DFT results

Formula; Symmetry; Method; Heat of formation [eV per atom]
Mo2CrSi2; P4/mbm; DFT-PBEsol; -0.27